HSE06+D3 run on monoclinic AlBr12In3 in C2, biaxial ε∥ = +1.6%, (100) plane finished: calculated energy gap = 3.81 eV